SiHF₃ (trifluorosilane) in Cmc2₁, orthorhombic, at p = 6 GPa
functional: HSE06+BSE
binding energy of the lowest direct exciton: 2.436 eV
energy of the lowest bright exciton: 7.934 eV
refractive index at 589 nm with excitons: 1.528

KNaPb2Br6 in R3, +2.4% uniaxial strain along [1-100], other dimensions held
functional: HSE06
computed band gap: 3.48 eV

CdHgZn2S4 in R3m, -3% uniaxial strain along [11-20]
functional: HSE06
volume: 22.5 Å³ per atom

BaSrTe2 in P4/mmm, at 2 GPa
functional: PBEsol
remark: without LO-TO splitting
highest zone-center phonon frequency: 134 cm⁻¹

BaZnSn in C2/m
functional: PBEsol
remark: doubtful
resistivity at 300 K: 38.6 μΩ cm

BiK₂LaTe₄ in P2/m, monoclinic
functional: PBEsol
remark: without LO-TO splitting
highest zone-center phonon frequency: 142 cm⁻¹

Mo₃O₁₂W in P1, triclinic, -1.5% (001) biaxial strain
functional: HISS+SOC
computed band gap: 3.60 eV

Cu₂GeTe₄Zn in I4̄2m, tetragonal, -0.75% uniaxial strain parallel to [100]
functional: HSE06
computed band gap: 0.49 eV

Cd₂S₃Te₂Zn₃ in R3m, rhombohedral
functional: r2SCAN
formation energy: -0.69 eV per atom

AlSb in F-43m
functional: HSE06
computed band gap: 1.79 eV
measured: band gap 1.6 eV (300 K)

Cu₂MgSSe₃Sn in Cm, monoclinic
functional: r2SCAN
lattice constant a: 8.094 Å
lattice constant b: 8.106 Å
lattice constant c: 6.928 Å
density: 4.842 g/cm³
mean distance to the nearest neighbour: 2.383 Å
β of the conventional cell: 125.6 °

Cd₂Hg₂Mg₂S₅Te in C2, monoclinic, +3% uniaxial strain parallel to [010]
functional: MACE-MPA-0 (machine-learned potential)
remark: without LO-TO splitting
highest zone-center phonon frequency: 309 cm⁻¹